Calculated properties

We ran HSE06 on the Mo_Hf defect in monoclinic hafnium(IV) oxide (P21/c, No. 14) (charge 0, spin 1, about C1 symmetry, nucleus: Hf with 7 O at 2.04 to 2.24 Å, 3.41 Å from the atom with the most spin) (remark: hardly checked against measurements for such a metal; the isotropic part lacks core polarization) and found that its isotropic hyperfine coupling constant of ¹⁷⁷Hf is 5.06 MHz and its dipolar ¹⁷⁷Hf hyperfine coupling constant T (A∥ = a_iso + 2T) is 0.26 MHz.